First-principles data

compound	symmetry	method	abs. cross section per particle volume (small sphere in water, 400–700 nm) [μm²/μm³]	abs. cross section per particle volume (small sphere in water, 700–1350 nm) [μm²/μm³]
Mg4PdGa	I422	DFT (r2SCAN)	16	2.4